{"compound": "film of cubic BaF₂(110) on rhombohedral CuGaO₂(011̄2)", "method": "r²SCAN+rVV10 with HSE06 band edges", "valence band offset ΔEv (positive if lower in CuGaO₂) [eV]": -3.31, "conduction band offset ΔEc (positive if lower in CuGaO₂) [eV]": 3.08}
{"compound": "film of cubic ScNiSb(110) on cubic BeSe(110)", "method": "r²SCAN+rVV10 with HSE06 band edges", "valence band offset ΔEv (positive if lower in BeSe) [eV]": 1.87, "conduction band offset ΔEc (positive if lower in BeSe) [eV]": -1.11}